SCAN gives MgAs2 (space group I4122) a V/N of 24 Å3/atom.
rev-vdW-DF2 predicts that ZnMo6Si (space group Pm-3) has a V/N of 15 Å3/atom.
PET-OMat-S (machine-learned potential) predicts that GaSc4N5 (space group I4/m) has a V/N of 11 Å3/atom.
DFT-HSE06 gives Rb2BeO2 (space group I4/mmm) a V/N of 21 Å3/atom.